[BEEF-vdW] Nb3WS8 (niobium tungsten sulfide) (space group R-3m, no. 166) (remark: doubtful: the cell and its end members may not have kept one structure): mixing enthalpy with respect to R-3m NbS2 and R-3m WS2 = 6.523 meV atom⁻¹